Calculated properties

uncovered (110) surface of SnO2 with the rutile structure, ordered monolayer of the carboxylic acid C7H6O2 (R-COOH → RCOO* + H*, R = phenyl, H* on a surface anion), 4.66 molecules per square nanometre, with 2 in the computational cell; rev-vdW-DF2 (remark: not checked against measurements; sensitive to the slab's thickness); reaction energy per molecule relative to the uncoated surface and gas-phase molecules (negative = favorable): -2.25 eV; ΔE_rxn per unit area (vs uncoated surface + gas, negative if exothermic): -10.5 eV/nm²
amorphous mixed oxide of indium, gallium and zinc in the atomic proportions 4:1:1, O atom (bonded to 2 In, 1 Ga and 1 Zn at 1.99 to 2.17 Å), quenched structure 5, no defects; HSE06 on r2SCAN geometries (remark: such values missed their lab check; a learned potential made the glass; the sign means little, as η is near 1); electric quadrupole coupling constant C_Q of the O-17 nucleus: -1.99 MHz
the gas-phase insertion SiF4 + GeH2 → GeH2FSiF3; ωB97M-V//ωB97X-D3(BJ) (remark: this method missed its lab check on activation energies); ΔH‡(298 K) relative to separated reactants on the singlet surface: 41.2 kJ mol⁻¹
Ge (germanium), substitutional Te, q = +1, 1 unpaired spin, without phonon-carrier scattering; r2SCAN + T-matrix and Boltzmann transport (remark: this method missed its lab check on dopants that give free carriers; leaves out scattering by the defect's spin or reorientation; sensitive to a small gap between the defect's levels); defect density threshold for 10% suppression of κph at T = 300 K: 1.2e+19 cm⁻³; defect density threshold for 50% suppression of κph at T = 300 K: 2.1e+20 cm⁻³
solid Y(C11H24N3)(C5H5)2 (C11H24N3 has SMILES CC(C)[N-]C(=NC(C)(C)C)NC(C)C), molecular crystal, space group Pbca, 8 formula units per primitive cell, hypothetical packing copied from the Er analogue; rev-vdW-DF2; density: 1.315 g/cm³; shortest lattice parameter: 10.911 Å; second-longest unit-cell edge: 14.892 Å; largest lattice constant: 25.959 Å
α-cristobalite SiO2(101) surface with 4.9 single silanol groups per nm², C atom (bonded to 3 C and Y; one of 3 alike) of intact adsorbed Y(EtCp)3, adsorbed at an areal density of 0.61/nm²; HSE06 ΔSCF on r2SCAN+rVV10 geometries (remark: its lab check passed, but had no case like this); C 1s binding energy (referenced to the vacuum level of the adsorbate-free surface, calibrated to one measured line): 289.09 eV
2H-WSe2 (P63/mmc), P on Se's site, net spin 1 μB at charge 0 and 0 μB at charge -1; HISS (remark: such values missed their lab check); vertical transition energy for radiative electron capture, initial charge state 0: 1.39 eV; vertical hole photoionization energy of the defect in charge state 0: 0.14 eV
gaseous CuCp(CO), name: carbonyl(cyclopentadienyl)copper; binary-encounter-Bethe (BEB) theory on G0W0 levels//ωB97X-D3(BJ) (remark: not checked against measurements); electron-impact TICS at 70 eV: 18.0 Å²; electron-impact TICS at 100 eV: 18.1 Å²; electron-impact TICS at 200 eV: 15.4 Å²; electron-impact TICS at 500 eV: 9.74 Å²; electron-impact TICS at 1000 eV: 6.14 Å²
zinc impurity at the Σ5 (310)[001] symmetric tilt boundary in fcc iridium, Ir-site substitution, solute areal density 4.28 nm⁻²; r2SCAN + Landauer transport (remark: this method missed its lab check on pure metals' clean boundaries; the solute changed the boundary's structure; may not be converged); excess specific resistance relative to the clean boundary: -0.060 fΩ m²; RA product: 0.730 fΩ m²; average reflection probability R: 59.8 %; Landauer conductance per unit area: 0.8203 ×10¹⁵ S/m²
W (tungsten) (#223), interstitial Cl atom, most stable position, Cl coordination: 5 W, Cl source: Cl2(g); r²SCAN (remark: not checked against measurements); heat of solution without zero-point correction: 6.34 eV; ZPE-corrected solution energy: 6.41 eV
As dangling-bond defect (two As–Ga back bonds, one As–In) after H addition, in the interfacial region of Al2O3 on In0.5Ga0.5As(110), 0.6 Å inside In0.5Ga0.5As from interface 1, the top In0.5Ga0.5As (110) surface capped by Al2O3; HSE (remark: one site in one model); net spin polarization N↑ − N↓ in charge state +2: 0.00 Bohr magnetons
reaction SiCl4* → SiCl3* + Cl* on Si-terminated PtSi(011) (axes b < a < c) precovered with 3.8 CH3 per nm², in-plane cell area 1.58 nm²; r2SCAN+rVV10//rev-vdW-DF2 (remark: the same calculation in rev-vdW-DF2 missed its lab check on clean surfaces' barriers; the saddle is mainly another motion than the bond's breaking; it binds differently on the clean surface); coverage-induced shift of the transition-state energy from its clean-surface value, both relative to the gas phase: -0.14 eV
wurtzite GaN (P63mc), Au on Ga's site, charge 0, spin 1, about Cs symmetry, nucleus: Ga with 4 N at 1.94 to 1.95 Å, 3.23 Å from the atom with the most spin; PBEsol on HSE06 geometries (remark: the ground state is unsure); e²qQ/h for ⁶⁹Ga: 5.84 MHz; site spin magnetisation (Voronoi-cell integration): 0.004 electrons
a-Ga-Zn-O (cation ratio Ga:Zn = 2:1), Ga atom (bonded to 4 O; 2.94 Å from the defect) at interstitial H (charge -1; as a hydroxyl; nearest metals Zn at 2.3 Å, Ga at 2.4 Å, Zn at 2.9 Å, Ga at 2.9 Å and Ga at 3.1 Å); r²SCAN (remark: such values missed their lab check; a learned potential made the glass; metals trap two of the electrons; includes a lasting rearrangement of the glass); ⁷¹Ga QCC (C_Q): 13.8 MHz; EFG tensor asymmetry: 0.75
reaction Ni(CH2CHCH2)(Cp)* → Ni(Cp)* + CH2CHCH2* on Al-terminated Ni2Al3(10-11); optB88-vdW//rev-vdW-DF2 (remark: the same calculation in rev-vdW-DF2 missed its lab check); activation barrier relative to the adsorbed reactant: 0.31 eV; transition-state level on the energy profile, with the gas-phase reactant as zero: -0.96 eV
MgSiO3 (amorphous), reaction Mg-O + NH3 → Mg-NH2 + H-O of one molecule with one Mg-O bond, at a typical 1.96 Å Mg–O bond (attacked Mg with CN = 4 to O, leaving O bound to 1 Si + 3 Mg, angles 90°, 95° and 156° to the bond), at the saddle point; r2SCAN+rVV10 (remark: a learned potential made the glass; other bonds change too; the attacked bond doesn't fully break); imaginary frequency ν‡ with the rest of the glass network frozen: 636 cm⁻¹; interatomic distance from the attacked Mg center to the leaving-group O: 2.60 Å; distance between the attacked Mg and the N of the molecule: 2.17 Å; separation between the incoming molecule's N and the transferred H: 2.06 Å; d(O_leaving–H_transferred): 0.98 Å
α-Al2O3 (R-3c), Zn on Al's site next to Zn on Al's site, charge 0, spin 1, about Ci symmetry, nucleus: Zn with 6 O at 1.91 to 2.16 Å, part of the defect, 1.98 Å from the atom with the most spin, mean of 2 alike; DD-PBE0 on HSE06 geometries (remark: HSE06, which gave the structure, may spread the hole too far; the sign means little, as η is near 1); eQV_zz/h (⁶⁷Zn): -16.5 MHz
Ru (ruthenium metal) (#225), under uniaxial tension along [210], all other stress components relaxed; RPBE (remark: not checked against measurements; in r2SCAN an instability sets in before the peak); ε_eng at peak tensile stress: 16 %
reaction Sc(Me-amd)3* → Sc(CH3NC(CH3)NCH2)(Me-amd)2* + H* on Al/Sc-terminated Al3Sc(111) precovered with 10.3 Sc per nm², 2.03 nm² cell, Me-amd: N,N'-dimethylacetamidinate; rev-vdW-DF2 (remark: this method missed its lab check on clean surfaces' barriers; the barrier may be too high, as the path starts above the reactants' lowest state; the surface itself rearranges); transition-state level on the energy profile, with the gas-phase reactant as zero: -6.45 eV
β-Si3N4(0001) functionalized with NH2 at 6.0/nm² and NH at 6.0/nm², band of the antisymmetric Si-N stretch of NH2 bonded to two Si (one mode per cell) at the reacting site before the step N-MoF5* + NH3 → N-MoF4(NH2)* + HF (earlier: MoF6 binds at N-H and loses F as HF; one surface proton had also moved), in-plane cell area of 1.5 nm²; GGA-PBEsol (remark: such values missed their lab check in r2SCAN+rVV10; less sure, as it couples to atoms that were held); vibrational frequency in the harmonic approximation: 729 cm⁻¹
Pd_Hf in a-Hf41Si11N48, average over sites; r²SCAN (remark: not checked against measurements; a learned potential made the glass; other atoms move most in some hops; some hops don't start from their lowest state; only 1 site gave a value; sites were chosen for an easy hop of the host's atom); difference in vacancy-mediated diffusion activation energy from Hf self-diffusion, taken as barrier difference less vacancy binding energy: -0.30 eV
gas-phase dissociative ionization e⁻ + TeMe(NiPr2) → TeMe⁺ + NiPr2 + 2 e⁻; ωB97M-V//ωB97X-D3(BJ) (remark: not checked against measurements); thermodynamic threshold (T = 0 K): 10.03 eV
monoclinic zirconium oxide (#14), N-Ta pair (N_O–Ta_Zr), charge -1, spin 1/2, on the O site with 4 Zr at a mean 2.21 Å, about C1 symmetry, nucleus: N with 1 Ta at 2.11 Å and 3 Zr at 2.12 to 2.19 Å, part of the defect, 2.11 Å from the atom with the most spin; DD-PBE0 on HSE06 geometries; ¹⁴N isotropic hyperfine coupling constant: -3.73 MHz; axial part b of the ¹⁴N hyperfine interaction (A∥ = a_iso + 2b): 1.13 MHz; ¹⁴N NQCC: 0.70 MHz; site spin magnetisation (Voronoi-cell integration): 0.029 electrons
a-In-Ga-O (cation ratio In:Ga = 2:1), metal atom (of those within 4 Å) whose 1s level changes most at interstitial H (charge +1); HSE06 ΔSCF on r2SCAN geometries (remark: not checked against measurements; a learned potential made the glass; without the cell's charged background, about 0.2 eV higher per unit of positive charge; some sites include a lasting rearrangement of the glass); avg. ΔBE(Ga 2p) (14 Ga sites, vs. mean Ga BE of the defect-free film): 0.15 eV; ΔEB(Ga 2p) relative to the Ga average in the defect-free film (minimum of 14 Ga sites): -0.32 eV; ΔBE(Ga 2p) relative to the Ga mean in the defect-free film (max of 14 Ga sites): 0.38 eV; avg. ΔBE(Ga 2p) (7 sites bonded to 4 O, vs. mean Ga BE of the defect-free film): 0.12 eV; avg. ΔBE(Ga 2p) (4 sites bonded to 5 O, vs. mean Ga BE of the defect-free film): 0.18 eV; avg. ΔBE(Ga 2p) (3 sites bonded to 6 O, vs. mean Ga BE of the defect-free film): 0.21 eV
Al-doped polar orthorhombic Hf0.5Zr0.5O2 (Pca2₁) with Al on 12.5% of cation sites and charge-compensating vacancies on 3.12% of O sites, -2% biaxial strain relative to the polar phase's (001) plane, lowest-energy orientation for this phase, one Hf14Zr14Al4O62 SQS cell; GGA-PBEsol (remark: not checked against measurements); ΔE relative to the m-phase film: 69.2 meV per formula unit
initially bare tetragonal SrTiO3(001), SrO-ended, after adsorbing 9.9 HF per nm², removal of one surface atom as TiF4(g), 1.21 nm² cell; r2SCAN+rVV10 (remark: not checked against measurements; a rebuilt layer, which a real surface needn't reach; an upper bound); minimum removal energy over the sites sampled, any ligands coming from the surface: 5.81 eV
NiCl2 adsorbed on Ni/Si-terminated NiSi(111) precovered with 5.2 CH3 per nm², 1.16 nm² cell; r2SCAN+rVV10//rev-vdW-DF2 (remark: the same calculation in rev-vdW-DF2 missed its lab check on clean surfaces; the layer rearranges into a higher form than its reference, and a lower one may exist; it may split as it lands); chemisorption or physisorption energy (negative if bound): -3.11 eV; coverage-induced change in adsorption energy from the clean surface (positive if weaker): 0.94 eV
gas-phase dissociative ionization e⁻ + Zr(NHMe)(NMe2)3 → Zr(NMe2)3 + NHMe⁺ (rearranged) + 2 e⁻; r2SCAN-D4//ωB97X-D3(BJ) (remark: not checked against measurements); thermodynamic threshold (T = 0 K): 9.91 eV
the reaction SiF2I2* → SiF2I* + I* on Si-terminated hexagonal MoSi2(10-11); harmonic transition-state theory on rev-vdW-DF2 (remark: this method missed its lab check on barriers); 200 °C forward rate constant, log10(k/s⁻¹): 8.6; 300 °C forward rate constant, log10(k/s⁻¹): 9.3; 400 °C forward rate constant, log10(k/s⁻¹): 9.7; base-10 logarithm of the reactive sticking coefficient at 300 °C: -3.4
Mo substituting for Cu at the (211) twin boundary in θ-CuAl2, one solute atom per 0.74 nm²; GGA-PBEsol (remark: not checked against measurements; may depend strongly on the coverage); Rice-Wang ΔW_sep per solute, no solute migration to a better surface site after cleavage (< 0 embrittling): 0.20 eV
Ti(CH3)Cl3* + H* → TiCl3* + CH4* reaction on the (131) facet of C54-phase TiSi2 (Si/Ti-terminated, a < b < c); rev-vdW-DF2 (remark: this method puts whole depositions too far uphill); reaction energy with each species adsorbed separately: -1.20 eV
interstitial C near the interface of nitrided SiO2 on 4H-SiC(11-20), 0.9 Å into the amorphous SiO2 from interface 2, bonded to 1 N at charge +2, bonded to 1 H + 1 O + 2 Si at charge -2, Fermi level at the VBM of 4H-SiC, against graphite; r²SCAN (remark: one site in one model; the defect moves or rebonds away from this site; not checked against measurements); formation energy of the -1 charge state: 6.81 eV